Sr2IrNi (space group R3m, No. 160), substitutional Ru on the Ir site (Ru_Ir), 1 in 7; r2SCAN; DOS near EF (about ±0.4 eV): 0.918 states/eV per atom; spin polarization ratio near the Fermi energy: -14.23 %; total magnetization of the cell: 3.076 μ_B; largest on-site spin moment: 1.071 μ_B
Ta2WSi2 (space group P4/mbm, No. 127), neutral missing Ta atom (V_Ta), 30-atom cell; MS1; DOS near EF (about ±0.4 eV): 0.488 states/eV per atom
ScHf2Zr3N6 (010) surface (space group C2/m, No. 12), 4.8 Å film; r2SCAN+SOC; DOS near EF (about ±0.2 eV): 0.570 states/eV per atom
HBiSe2O6 (space group Cc, No. 9), ultrathin sheet, 2 layers; HSE06+D3 (remark: doubtful); VBM depth below vacuum: 6.68 eV
Sr3Ga4 (space group Immm, No. 71); r2SCAN; ΔEf: -0.54 eV atom⁻¹
Rb9BaCu2Sb4 (space group Cm, No. 8), close pair; PBEsol (remark: doubtful: the reference from which the result counts may be unsound); binding energy Eb of the defect pair (negative for attraction): -0.524 eV
Ta2WN3 (space group P-6m2, No. 187), neutral missing N atom (V_N) (next to 3 Ta and 3 W), 24-atom cell, from the pure elements; r2SCAN; formation enthalpy: 2.09 eV
Ba3W2O9 (space group R-3c, No. 167), substitutional Sb on the W site (Sb_W), 1 in 4; AM05; total magnetization of the cell: 0.992 μ_B; largest on-site spin moment: 0.111 μ_B